First-principles data

Crystal; Space group; Case; Theory; Result
Co3Ir5; C2/c; -; r²SCAN + SOC; "magnetocrystalline anisotropy energy per unit volume 0.92 MJ/m³; magnetocrystalline anisotropy energy 0.20 meV per magnetic atom; magnetocrystalline anisotropy field μ₀H_A 2.8 T; κ (magnetic hardness) 1.28; theoretical maximum energy product 141 kJ/m³"
NiLa2Sb4; P-4m2, #115; -; r²SCAN+rVV10; "modulus of elasticity in shear 25.8 GPa; elastic modulus 69.0 GPa; Poisson's coefficient ν 0.34; universal anisotropy index A^U 2.0"
RuFeV6; Cmmm, #65; -; r²SCAN + SOC; "magnetocrystalline anisotropy energy per unit volume 0.0058 MJ/m³; magnetocrystalline anisotropy energy 0.0037 meV per magnetic atom"
CsCrOsO6; P312; 189Os Mössbauer spectrum; r²SCAN; "eQV_zz(Os) 5.78 mm/s; electric field gradient (EFG) V_zz at osmium nuclei 8.11 ×10²¹ V/m²; (V_xx − V_yy)/V_zz at the Os site 0.26"